Computed values

When monoclinic Ni4Pt [C2/m] is calculated with RPBE, the near-Fermi-level density of states (DOS, window half-width ≈ 0.2 eV) is 1.524 states/eV per atom, the electron spin polarization in an energy window around E_F is -76.97 % and the maximum local spin moment is 0.679 μ_B.
We ran optB88-vdW on a film, in (110) orientation, of NiBe (t ≈ 11 Å, outermost Be atoms replaced with Ti) and found that its near-Fermi-level density of states (DOS, window half-width ≈ 0.2 eV) is 0.736 states/eV per atom.
When cubic ordered K0.25Rb0.75H [Pm-3m] is calculated with TPSS, the effective mass of electrons is 0.53 mₑ.
When orthorhombic ordered Ta0.5Nb0.5WS4 [Pmm2] is calculated with PBE+D3(BJ), the lattice parameter along the a axis is 3.230 angstrom, the unit-cell edge length b is 11.96 angstrom and the c-axis length is 5.606 angstrom.